formula  symmetry  system  functional  surface energy per unit area [J/m^2]
Cu<sub>2</sub>B<sub>2</sub>Te<sub>3</sub>Se(30-1) slab  C2  -  r²SCAN  0.36
ZnBiRbTe<sub>3</sub>(021) slab  Cmcm  -  r²SCAN  0.23
ordered Mg<sub>0.75</sub>Hg<sub>0.25</sub>Te(100) slab  P-43m  -  r²SCAN  0.35
L10 GaMn(101) slab  -  -  r2SCAN+rVV10  1.40
ZnHgCa<sub>2</sub>S<sub>4</sub>(103) slab  I-42m  -  r2SCAN+rVV10  0.55
Bi2ScS4Br  C2/m  (001) surface  r2SCAN+rVV10  0.36
HgBi2  P-3m1  (01-11) surface  GGA-PBEsol  0.29
Cu<sub>2</sub>AgAsS<sub>4</sub>(110) slab  Pmn2<sub>1</sub>  -  r²SCAN  0.23